Relaxed structures from a DFT study of Y on Ti's site next to Y on Ti's site in TiO2 (I41/amd)

They can include metastable forms, forms that only their symmetry keeps from distorting, and reference structures, such as a clean host or a free molecule. Many lattices were held, and may come from another functional. Learned potentials proposed many of the starting structures, and made any amorphous part.

A supercell with the defect (108 O, 52 Ti and 2 Y atoms, charge -1, net moment 1 μB), relaxed in HSE06:
162
Lattice="-3.7775 7.5551 9.5809 -7.5551 3.7775 -9.5809 -13.2214 -1.8888 4.7904" pbc="T T T"
O -15.294 2.828 -6.273
O -7.425 2.846 -6.071
O -11.456 2.835 -5.937
Ti -5.504 2.842 -5.861
Ti -13.504 2.829 -5.84
Ti -9.213 2.835 -5.814
O -13.217 4.696 -5.571
O -9.481 4.722 -5.517
O -17.023 2.842 -3.977
O -9.423 6.617 -4.01
O -13.366 2.837 -3.898
O -5.606 2.842 -3.915
O -9.383 2.838 -3.835
Ti -17.026 4.742 -3.592
Ti -13.225 4.726 -3.563
Ti -9.442 4.727 -3.549
O -11.336 4.715 -3.192
O -7.543 4.748 -3.167
O -15.14 4.773 -3.202
O -1.905 1.01 -1.668
O -13.234 8.436 -1.683
O -13.17 0.912 -1.59
O -9.422 0.906 -1.576
O -5.66 0.95 -1.605
O -20.787 4.675 -1.634
O -17.025 4.693 -1.629
O -13.23 4.683 -1.637
O -9.432 4.721 -1.599
O -5.665 4.786 -1.609
O -9.453 8.475 -1.638
O -16.874 0.948 -1.496
Ti -3.772 0.962 -1.252
Ti -11.352 8.521 -1.276
Ti -7.537 0.946 -1.181
Ti -11.303 0.953 -1.171
Ti -18.909 4.727 -1.199
Ti -15.134 4.738 -1.242
Ti -11.336 4.733 -1.222
Ti -7.543 4.733 -1.193
Ti -15.044 0.964 -1.147
O -3.769 2.926 -0.872
O -15.116 6.549 -0.866
O -11.348 6.538 -0.87
O -15.055 2.827 -0.786
O -11.308 2.806 -0.789
O -7.531 2.833 -0.783
O -18.887 6.612 -0.786
O -7.567 6.62 -0.779
O -18.822 2.854 -0.743
O -15.106 8.363 0.647
O -11.35 8.355 0.631
O -3.752 1.106 0.655
O -15.132 4.713 0.747
O -15.102 0.947 0.796
O -11.326 0.936 0.786
O -7.589 0.945 0.79
O -18.919 4.747 0.784
O -11.322 4.7 0.753
O -7.55 4.723 0.778
Ti -15.102 2.847 1.175
Ti -11.322 2.828 1.176
Ti -7.554 2.833 1.194
Ti -18.89 2.864 1.218
Ti -3.767 2.903 1.152
Ti -22.666 6.592 1.188
Ti -18.896 6.62 1.209
Ti -15.104 6.575 1.156
Ti -11.336 6.575 1.153
Ti -7.555 6.61 1.201
Y -11.265 10.399 1.233
Y -15.196 10.4 1.27
O -9.437 2.837 1.602
O -16.994 2.876 1.595
O -13.213 2.853 1.575
O -5.667 2.853 1.599
O -20.778 6.619 1.627
O -17.008 6.606 1.616
O -13.221 6.564 1.608
O -9.44 6.6 1.608
O -13.231 10.366 1.978
O -3.777 2.807 3.149
O -15.1 2.928 3.143
O -11.325 2.888 3.145
O -11.402 -0.93 3.16
O -7.558 2.798 3.17
O -7.551 6.605 3.168
O -18.896 6.66 3.183
O -15.107 6.662 3.15
O -11.329 6.673 3.152
Ti -13.276 -0.911 3.527
Ti -16.982 2.86 3.55
Ti -13.219 2.866 3.543
Ti -9.457 2.837 3.579
Ti -5.659 2.821 3.568
Ti -1.892 2.825 3.589
Ti -20.789 6.615 3.596
Ti -16.988 6.617 3.578
Ti -13.222 6.626 3.582
Ti -9.45 6.613 3.582
Ti -5.661 6.601 3.576
Ti -9.585 -0.943 3.663
O -13.236 1.043 3.912
O -9.539 0.956 4.017
O -9.447 4.73 3.985
O -5.664 4.699 3.968
O -16.995 4.78 4.001
O -13.207 4.781 3.998
O -16.989 8.519 4.045
O -9.373 8.49 4.046
O -20.867 8.486 4.064
O -13.244 8.508 4.082
O -13.263 -0.776 5.428
O -5.672 2.817 5.54
O -16.998 2.883 5.536
O -13.222 2.883 5.527
O -9.473 2.845 5.551
O -20.735 6.597 5.583
O -16.98 6.625 5.582
O -13.223 6.615 5.589
O -9.469 6.597 5.567
O -5.68 6.583 5.553
Ti -13.236 1.017 5.938
Ti -5.677 4.696 5.947
Ti -16.994 4.747 5.983
Ti -9.454 4.721 5.97
Ti -13.22 4.752 5.979
Ti -20.702 8.477 6.027
Ti -16.967 8.483 6.031
Ti -13.216 8.492 6.035
Ti -9.447 8.48 5.994
O -7.572 4.691 6.333
O -3.78 4.683 6.328
O -15.113 1.027 6.399
O -11.357 0.994 6.403
O -18.88 4.724 6.4
O -15.108 4.734 6.403
O -11.344 4.732 6.405
O -18.846 8.466 6.44
O -15.093 8.521 6.422
O -11.32 8.474 6.426
O -7.561 8.488 6.35
O -22.457 8.468 6.588
O -9.453 4.708 7.941
O -16.992 4.703 7.96
O -13.219 4.719 7.964
Ti -7.556 4.738 8.317
Ti -15.107 4.707 8.374
Ti -11.337 4.714 8.377
O -7.532 6.615 8.609
O -3.829 6.612 8.574
O -15.095 2.818 8.783
O -18.848 6.586 8.793
O -15.096 6.59 8.798
O -11.318 6.604 8.835
O -15.126 4.703 10.349
O -11.38 4.715 10.357
Ti -18.903 6.587 10.727
Ti -15.144 6.585 10.742
Ti -11.438 6.601 10.791
O -17.02 6.622 11.117
O -13.285 6.588 11.225
O -9.684 6.589 11.398
